Computed values

r²SCAN+rVV10 gives the (001) surface of Hf4Bi3Te (space group Pmmn) an electron work function of 4.42 eV.